Q: What does r²SCAN on r²SCAN+rVV10 geometries give for a surface Mo atom (bonded to 10 Mo, and to O of the adsorbate; 0.1 Å above the adsorbate-free surface's top heavy atom; one of 3 alike) beside the adsorbed product of the step OH* → O* + H* (earlier: OH is adsorbed alone) on pristine molybdenum (110) substrate (adsorbate coverage of 0.89 per nm²) (remark: the product may have lower forms)?
A: The net Bader charge of the molybdenum atom in the ground state is 0.31 e, the Q_Bader of Mo (final state, incl. core-hole charge) is -0.12 e and the spread of the Mo 3d5/2 initial-state shifts across like atoms (highest minus lowest) is 0.23 eV.